Computed values

Q: What does RPBE give for one Ni atom adsorbed on the Ru(0001) slab with an applied equibiaxial tensile strain of 3% (remark: not checked against measurements)?
A: The hopping diffusion barrier in the easiest direction is 0.357 eV.

Task: estimate the r2SCAN+rVV10 result for Si_1 on Al(111) (remark: this method missed its lab check on barriers).
Answer: hopping diffusion barrier in the easiest direction 0.056 eV

Q: What does RPBE give for a lone Mo adatom on the Cr-alloyed Cu(100) surface, with Cr in 25% of top-layer sites (remark: not checked against measurements; functionals disagree on its spin; the added element's arrangement is assumed)?
A: The hopping diffusion barrier in the easiest direction is 1.003 eV and the hopping diffusion barrier in the second easiest direction is 1.003 eV.